Simulation summary

| Compound | Space group | System | Method | Remark | Only stable charge [e] |
|---|---|---|---|---|---|
| 4H-carborundum | P6$_3$mc | lead atom occupying a silicon lattice site (Pb$_\text{Si}$), lattice site of multiplicity 2 and Wyckoff letter b, bonded to 4 C, bond lengths averaging 1.89 Å | DD-RSH-CAM | - | 0.00 |
| indium monoantimonide | - | gallium atom occupying an indium lattice site (Ga$_\text{In}$) | HSE | this method missed its lab check | 0.00 |
| 2H-MoTe2 | P63/mmc | S on Te's site | r2SCAN+rVV10 with HSE06 band edges | - | 0.00 |
| As2Se3 | C2/m | La on As's site, on the 4i site with 3 Se neighbours at a mean 2.47 Å | r2SCAN+rVV10 with HSE06 band edges | this method missed its lab check | 0.00 |
| elemental silicon | - | substitutional germanium dopant (Ge$_\text{Si}$) | HSE | - | 0.00 |
| beta-trisilicon tetranitride | - | argon in an interstitial position (Ar$_\text{i}$) | DD-RSH-CAM | a lower state may be missing; this method missed its lab check | 0.00 |
| rhombohedral diantimony tritelluride | R$\bar{3}$m | tungsten atom occupying an antimony lattice site (W$_\text{Sb}$) | HSE | this method missed its lab check | 0.00 |
| 2H-MoS2 | P63/mmc | interstitial Ar | HSE | a lower state may be missing; this method missed its lab check | 0.00 |
| hexagonal La2O3 | P-3m1 | S on O's site, on the 1a site with 6 La + 6 O neighbours at a mean 2.94 Å | r2SCAN with HSE06 band edges | a further charge may be stable | 0.00 |
| α-SnO | P4/nmm | interstitial Ar | r2SCAN+rVV10 with HSE06 band edges | a lower state may be missing; this method missed its lab check | 0.00 |
| 2H-tungsten(IV) selenide | - | molybdenum atom occupying a tungsten lattice site (Mo$_\text{W}$) | DD-RSH-CAM | a further charge may be stable | 0.00 |
| germanium | - | substitutional tin dopant (Sn$_\text{Ge}$) | HSE | this method missed its lab check | 0.00 |